Simulation summary

## amorphous SiO₂ with 4.1 OH/nm², band of the O-H stretch of hydrogen-bonded OH bonded to Si (one mode per cell) at the reacting site before the step O-H* + Si(nPr)(OMe)3 → O-Si(nPr)(OMe)2* + MeOH, lateral cell size 1.5 nm²
GGA-PBEsol results
remark: such values missed their lab check in r2SCAN+rVV10; one small patch, and a learned potential made the glass
harmonic frequency: 3359 cm⁻¹

## clean Si(001)-2×1, band of the Ge-B stretch of BH2 bonded to two Ge (mixed with the skeletal bend at GeH bonded to B, Ge and two Si; the higher in wavenumber of 2 such; one mode per cell) at the reacting site after the step BH3(g) → BH2* + H* (at the two atoms of one dimer (bare Ge and bare Ge)), 2.4 nm² cell
rev-vdW-DF2 results
remark: the product may have lower forms
harmonic frequency: 573 cm⁻¹

## β-Si3N4 (P63/m), C on Si's site, charge 0, Cs symmetry, local vibrational mode: the 3rd highest of 3, in a phonon gap
RPBE at r²SCAN's lattice results
remark: its lab check passed, but had no case like this; may lie within the host's longitudinal optical band
harmonic vibrational frequency: 779 cm⁻¹

## monoclinic HfO2 (P21/c), N on O's site, charge +4, at a 3-fold site of O, C1 symmetry, local vibrational mode: the highest of 2
r²SCAN results
remark: its lab check passed, but had no case like this
harmonic vibrational frequency: 1110 cm⁻¹
ν̃_harm (¹⁴N → ¹⁵N at the defect's N): 1088 cm⁻¹